DFT results

r2SCAN+rVV10 predicts that Fr$_2$LiAlP$_2$ in Ibam, No. 72 has a volume of 28 A^3/atom.